crystal; symmetry; system; theory; result
ordered MoTe₁.₅Se₀.₅; No. 194; -; r2SCAN+rVV10; "crystal density 7.37 g/cm3; decomposition energy (negative if stable) 9 meV per atom; energy of cohesion 4.11 eV/atom"
RbGa₃O₅; No. 51; H at an interstitial site; the study of a defect (r2SCAN, against HSE06's band edges); formation energy of the defect with the Fermi level at mid-gap, under growth conditions that favour it -0.22 eV
Mn₆Si₅; No. 72; -; r²SCAN; magnetic moment 1.4 μ_B/atom
MoCrAl₃Si; No. 5; -; r²SCAN; "shear modulus 69 GPa; E 178 GPa"